Simulation summary

Q: What does spin-polarised G0W0 from r²SCAN (with PBEsol+U's spin-orbit coupling added) give for MgMnP<sub>2</sub>O<sub>6</sub> (P312, #149) (start: r²SCAN)?
A: The band gap by G0W0 from r2SCAN with spin-orbit coupling is 7.03 eV, the splitting of the conduction edge between the spins by G0W0 from r2SCAN with spin-orbit coupling is 0.00 eV and the margin from the conduction edge up to the lowest empty d level by G0W0 from r2SCAN with spin-orbit coupling is 0.00 eV.